Calculated properties

NiF₃, (112̄0)-oriented film, approximately 10 Å thick, with Cl on the outermost F sites; WC; E_vac − E_CBM: 5.8 eV
Sc₂Se₃ in Fddd, no. 70, (010) face, film 10.7 angstroms in thickness; HISS; E_vac − E_CBM: 4.0 eV
SnGe₃ in C2, no. 5, (100) face, 4.2 Å slab, dangling bonds saturated with H; HISS (remark: doubtful: this k-mesh is coarse for a metal); E_vac − E_CBM: 2.8 eV
ThSe2Cl2 in C2/m, sheet, 2 layers; r2SCAN+D3(BJ); E_vac − E_CBM: 4.3 eV
CuHgSI in Pna21, (010) surface, 8.3 Å film; r2SCAN+SOC; E_vac − E_CBM: 4.1 eV
SnCuAg₂Se₄ in I4̄, no. 82, (100) face, film 11.7 angstroms in thickness; HSEsol; E_vac − E_CBM: 5.3 eV
Cs2GeCl5Br in I4mm, (100) surface, 3.7 Å film; HISS; E_vac − E_CBM: 3.6 eV
Mg2Cd3Se3Te2 in R3m, (11-20) surface, 6.6 Å film; r²SCAN; E_vac − E_CBM: 3.6 eV
CuGeO₃, neutral O vacancy defect (site 2 of 3) in a sheet, cell size N_atoms = 30; PBEsol (remark: not the ground state; doubtful); E_vac − E_CBM: 6.3 eV
Ba₂HgSbBi in Cmc2₁, no. 36, (100) face, film 7.4 angstroms in thickness; PBEsol; E_vac − E_CBM: 3.1 eV
Ga2Al3P5 in C2, (100) surface, 17.3 Å film; r²SCAN; E_vac − E_CBM: 4.5 eV
SiSn in P3̄m1, no. 164, (101̄0) face, 3.7 Å slab, dangling bonds saturated with H; LDA; E_vac − E_CBM: 3.4 eV
Sn2Ge3Se4Te in Cm, (010) surface, 8.2 Å film; HSE06; E_vac − E_CBM: 3.8 eV
Cd₂SSe in Pmmn, no. 59, (010) face, film 11.0 angstroms in thickness; r²SCAN; E_vac − E_CBM: 4.8 eV
MnKF₄ in P2₁/c, no. 14, (010) face, film 11.5 angstroms in thickness; r2SCAN+rVV10; E_vac − E_CBM: 4.1 eV
CdRb₂F₄ in I4/mmm, no. 139, (001) face, film 20.7 angstroms in thickness; HSE06; E_vac − E_CBM: 1.2 eV
Cs2TiBr5I in I4mm, (100) surface, 15.3 Å film; PBEsol; E_vac − E_CBM: 4.8 eV
ZnYPS, 2D sheet; HISS; E_vac − E_CBM: 4.9 eV
AlGaBAs₃ in Cm, no. 8, (010) face, film 3.8 angstroms in thickness; HLE17; E_vac − E_CBM: 4.4 eV
In2GaAs3 in Cmc21, (100) surface, 8.2 Å film; PBEsol; E_vac − E_CBM: 3.9 eV
GeSiO₄ in Cmmm, no. 65, (010) face, film 9.2 angstroms in thickness; LDA; E_vac − E_CBM: 5.6 eV
ZnAlPS in R3m, (11-20) surface, 13.4 Å film; HSE06; E_vac − E_CBM: 3.7 eV
Hg₂Cd₂STe₃ in R3m, no. 160, (112̄0) face, film 11.2 angstroms in thickness; LDA; E_vac − E_CBM: 4.8 eV
PbCa₂ in Pnma, no. 62, (100) face, film 14.7 angstroms in thickness; r²SCAN; E_vac − E_CBM: 2.2 eV